Calculated properties

crystal, space group, functional, result
NbMoN, P4/nmm, DFT (PBEsol), frequency of the lowest Γ-point optical mode (negative values denote imaginary frequencies) 142.4 cm^-1
HfNZr₂, P6₃/mmc, DFT (PBEsol), frequency of the lowest Γ-point optical mode (negative values denote imaginary frequencies) 29.49 cm^-1
Cu7Si, Fm-3m, DFT (PBEsol), frequency of the lowest Γ-point optical mode (negative values denote imaginary frequencies) 88.81 cm^-1
ReO3-type CaF₆Zr, -, DFT (LDA), frequency of the lowest Γ-point optical mode (negative values denote imaginary frequencies) 18.57 cm^-1; direction-averaged optical dielectric constant 2.020; directionally averaged long-wavelength refractive index 1.421; linear birefringence (e-ray index minus o-ray index) 0.000